First-principles data

r²SCAN predicts that Al8N3As4Sb (space group P3m1) has a volume per atom of 18 Å^3/atom. PBEsol gives NaMgSb (space group P4/nmm, tetragonal) a minimum optical phonon frequency ω_min at the Γ point (imaginary modes negative) of 73.91 cm⁻¹.